## sapphire (aluminum(III) oxide), pair made of a Cl atom occupying an O lattice site and a Si atom occupying an Al lattice site, charge -1, spin 1/2, about C1 symmetry, nucleus: Al with 6 O at 1.87 to 2.21 Å, 2.48 Å from the atom with the most spin
PBEsol on HSE06 geometries results
aluminum-27 nuclear quadrupole coupling eQV_zz/h: 0.61 MHz
spin-up minus spin-down electron count in the atom's Voronoi cell: 0.052 electrons

## wurtzite AlN (P63mc), Be on Al's site next to Sc on Al's site, charge 0, spin 1/2, about C1 symmetry, nucleus: Al with 4 N at 1.87 to 1.90 Å, 1.88 Å from the atom with the most spin, the higher in isotropic coupling's size of 2 such
PBEsol on HSE06 geometries results
aluminum-27 nuclear quadrupole coupling eQV_zz/h: 4.78 MHz
spin-up minus spin-down electron count in the atom's Voronoi cell: 0.000 electrons